Simulation summary

At the HISS level, V_O + 2 H near the m-HfO2(001)/a-SiO2 interface (at a depth of 5.9 Å in monoclinic HfO2 from interface 1) (remark: one site in one model; the passivant doesn't stay bonded at the defect; not checked against measurements) shows a binding energy (positive if bound) relative to 2 free H atoms (Fermi level at the VBM of monoclinic HfO2) of 10.70 eV.
At the DFT-HSE06 level, an O-vacancy–2H complex near the interface of an orthorhombic Hf0.5Zr0.5O2(100) layer on amorphous SiO2 (distance from interface 1 into the amorphous SiO2: 5.7 Å) (remark: one site in one model; includes a wider rearrangement of the stack; not checked against measurements) shows a binding energy (positive if bound) relative to 2 free H atoms (charge +2 before and after) of 6.50 eV, a binding energy (positive if bound) relative to 2 free H atoms (charge +1 before and after) of 4.11 eV and a binding energy (positive if bound) relative to 2 free H atoms (Fermi level at mid-gap of orthorhombic Hf0.5Zr0.5O2) of 6.50 eV.